DFT results

PBEsol+D3(BJ)+SOC predicts that BaHMgP in P63mc, #186 (-3% biaxial strain in the (0001) plane) has a lowest optical phonon at the zone centre (negative if imaginary) of 70.31 cm⁻¹.
PET-OMat-S (machine-learned potential) predicts that MnRhSnTi in F-43m, #216 has a lowest optical phonon at the zone centre (negative if imaginary) of 202.7 cm⁻¹.
DFT (PBEsol) predicts that AsCd4CsP2 in P4/mmm, #123 has a lowest optical phonon at the zone centre (negative if imaginary) of 37.43 cm⁻¹.
r2SCAN meta-GGA gives AsGa3Sb2 in Pmm2, #25 a lowest optical phonon at the zone centre (negative if imaginary) of 47.57 cm⁻¹, a mean lattice thermal conductivity at 300 K of 19.87 W/(m K) and a mean lattice thermal conductivity at 300 K with a single isotope of each element of 20.22 W/(m K).